Simulation summary

Task: estimate the r²SCAN result for a neutral Cu interstitial defect (Cu_i) in S7 Se1 Ta1 W3 [#6] (supercell size: 24 atoms, reference: pure elements) (remark: doubtful: it includes the strain energy of another functional's geometry).
Answer: E_f 0.02 eV

Task: estimate the HSE06 result for a neutral vacant Zr site (Va_Zr) (next to 1 Hf, 12 Zn and 3 Zr) in Hf1 Nb1 Zn8 Zr2 [#8] (supercell size: 36 atoms, reference: pure elements) (remark: doubtful: it includes the strain energy of another functional's geometry).
Answer: E_f 1.51 eV

Task: estimate the PBEsol result for a neutral Hg-on-Zn antisite (site 1 of 2) in MgHg2Zn2Te5 [Cm] (30-atom cell, from the pure elements).
Answer: E_f 0.41 eV

Q: What does HSE06+D3(BJ) give for neutral antisite Sn on the Ge sublattice (Sn_Ge) (next to 6 Se) in ordered Sn0.5Ge0.5S0.75Se1.25 [#156] (supercell size: 36 atoms, reference: pure elements) (remark: doubtful: it includes the strain energy of another functional's geometry)?
A: The E_f is -0.84 eV.

Q: What does SCAN+rVV10 give for a neutral vacant Ta site (Va_Ta) (site 2 of 2) in C4 Ta3 Zr1 [#166] (supercell size: 32 atoms, reference: pure elements) (remark: doubtful: it includes the strain energy of another functional's geometry)?
A: The E_f is 4.28 eV.

Task: estimate the r2SCAN+rVV10 result for a neutral Ni-on-Cu antisite in Ru2NiCu [P2/m] (32-atom cell, from the pure elements).
Answer: E_f -0.32 eV

Q: What does PET-OMat-S (machine-learned potential) give for a neutral La vacancy in BaLa2O4 [Cmcm] (28-atom cell, from the pure elements)?
A: The E_f is 11.10 eV.

Q: What does optPBE-vdW give for a neutral Nb vacancy in NbPtCu [P-6m2] (36-atom cell, from the pure elements) (remark: doubtful: it includes the strain energy of another functional's geometry)?
A: The E_f is 2.84 eV.

Task: estimate the HSE06+D3(BJ) result for neutral antisite Se on the W sublattice (Se_W) (next to 4 S and 2 Se) in Nb1 S2 Se6 W3 [#44] (supercell size: 24 atoms, reference: pure elements) (remark: doubtful: it includes the strain energy of another functional's geometry).
Answer: E_f 4.09 eV

Q: What does SCAN give for a neutral vacant Cd site (Va_Cd) (next to 3 S and 1 Se) in Cd3 Mg3 S5 Se1 [#6] (supercell size: 24 atoms, reference: pure elements) (remark: doubtful: it includes the strain energy of another functional's geometry)?
A: The E_f is 4.23 eV.

Q: What does PBEsol give for a neutral C interstitial in La2ScPt4Ga3 [P-4m2] (30-atom cell, from the pure elements)?
A: The E_f is 1.29 eV.

Task: estimate the r2SCAN+D3(BJ)-ATM result for a neutral Cl vacancy (site 2 of 3) in Hg2AsCl2 [C2/m] (40-atom cell, from the pure elements) (remark: doubtful: a label or description may not fit the structure that was computed).
Answer: E_f 2.10 eV

Q: What does r²SCAN give for a neutral Pd self-interstitial (Pd_i) in Ge2 La1 Mn1 Pd1 [#119] (supercell size: 25 atoms, reference: pure elements)?
A: The E_f is 1.70 eV.

Task: estimate the HSE06 result for a neutral Y self-interstitial (Y_i) in Ag1 S2 Y1 [#62] (supercell size: 32 atoms, reference: pure elements) (remark: doubtful: it includes the strain energy of another functional's geometry).
Answer: E_f 0.28 eV

Task: estimate the r²SCAN result for a neutral P vacancy in K2CuP [Cmcm] (32-atom cell, from the pure elements).
Answer: E_f 4.04 eV

Task: estimate the r²SCAN result for a neutral Hf vacancy (site 3 of 3) in Hf3Ta4NbC8 [Cm] (48-atom cell, from the pure elements).
Answer: E_f 6.16 eV

Q: What does SevenNet-l3i5 (machine-learned potential) give for a neutral Zr vacancy in Sc2PbZrO6 [R3] (70-atom cell, from the pure elements) (remark: doubtful)?
A: The E_f is 10.36 eV.

Q: What does HSE06 give for a neutral vacant La site (Va_La) in La1 S2 Y1 [#166] (supercell size: 28 atoms, reference: pure elements) (remark: doubtful: it includes the strain energy of another functional's geometry)?
A: The E_f is 1.70 eV.

Task: estimate the PBEsol result for a neutral Ca-on-Sr antisite in SrCaSi [P31m] (27-atom cell, from the pure elements).
Answer: E_f 0.02 eV

Q: What does HSE06 give for a neutral H interstitial in BaPbF6 [R-3m] (24-atom cell, from the pure elements)?
A: The E_f is -0.03 eV.

Task: estimate the r²SCAN result for a neutral P vacancy (next to 4 Ga) in In2Ga3P3S3 [Pm] (33-atom cell, from the pure elements).
Answer: E_f 3.78 eV

Q: What does PET-OMat-S (machine-learned potential) give for a neutral vacant W site (Va_W) (next to 3 Mo, 2 Nb and 3 W) in Mo1 Nb1 W4 [#156] (supercell size: 36 atoms, reference: pure elements)?
A: The E_f is 3.33 eV.

Task: estimate the PBEsol result for a neutral vacant Sr site (Va_Sr) in Ir4 Mg1 Sb3 Sr2 [#115] (supercell size: 30 atoms, reference: pure elements).
Answer: E_f 3.34 eV

Q: What does MACE-MPA-0 (machine-learned potential) give for a neutral vacant Cd site (Va_Cd) in Ba2 Cd1 Te3 [#62] (supercell size: 48 atoms, reference: pure elements)?
A: The E_f is 1.26 eV.